Computed values

Formula & Case & Method & Remark & Result \\
\hline
3C-SiC (F-43m) containing 3.0×10²¹ cm⁻³ of substitutional Se_C (6.25% of the C sublattice) & periodically doped with neutral impurities, r2SCAN cell parameters from before doping, excluding SOC & TASK on r2SCAN geometries & the same calculation in HSE06 missed its lab check; the Fermi level is uncertain & Fermi level above the valence band edge 2.917 eV \\
Ia-3 In$_2$O$_3$ with 4.8×10²⁰ Si atoms/cm³ occupying 1.56% of the In positions & ordered array of neutral impurities, 6 nearest-neighbor O, pure host's r2SCAN lattice, local symmetry -3, spin-orbit coupling neglected & r2SCAN & the same calculation in HSE06 missed its lab check; another form is close in energy, and other methods may prefer it & Fermi level above the valence band edge 2.447 eV; rise of the absorption edge 0.809 eV; optical effective mass of the electrons 0.330 m_e; unscreened plasma energy 1.41 eV \\